DFT results

HSE06 run on Mg2LaAs2 [P-3m1], +3% equibiaxial strain in (0001) finished: computed band gap = 0.0 eV
HSE06 run on BaTa4O6 [P4/mmm] finished: computed band gap = 0.0 eV
r2SCAN run on Ti4Ru2Fe4Ir2Zn3Ga [Fmm2] (remark: doubtful) finished: computed band gap = 0.0 eV
r2SCAN+rVV10 run on Na2ScCoO4 [P2/m] finished: computed band gap = 1.5 eV
PBEsol run on TiHf2TaSi4 [Pmmm], +1.5% [100] uniaxial strain, lateral dimensions fixed finished: computed band gap = 0.0 eV
r2SCAN+D3(BJ) run on SnO2 [P-3m1] finished: computed band gap = 2.5 eV; vs experiment: SnO2 (tetragonal, P42/mnm): band gap = 3.6 eV
evGW0@PBEsol run on MgZn4S2Se3 [R3m] finished: computed band gap = 2.9 eV
HSE06 run on Au2Pb5 [R-3m] finished: computed band gap = 0.0 eV
r2SCAN+D4 run on COS [R3m] finished: computed band gap = 5.1 eV
mTASK run on NaLiZnTe2 [P3m1], +1.5% equibiaxial strain in (0001) finished: computed band gap = 2.2 eV
HISS run on Ti3TaC3 [Cmcm] finished: computed band gap = 0.0 eV
HSE06 run on La4ZnCd2HgSi4 [C2] finished: computed band gap = 0.0 eV